DFT results

[r2SCAN+rVV10] 2H-MoTe2 [P63/mmc], Au on Mo's site: distance from the Au atom to its nearest neighbour, Te (charge +1) = 2.66 Å, displacement of the Au atom from the lattice site (charge +1) = 0.66 Å, distance from the Au atom to its nearest neighbour, Te (charge 0) = 2.65 Å, displacement of the Au atom from the lattice site (charge 0) = 0.70 Å, distance from the Au atom to its nearest neighbour, Te (charge -1) = 2.65 Å, displacement of the Au atom from the lattice site (charge -1) = 0.73 Å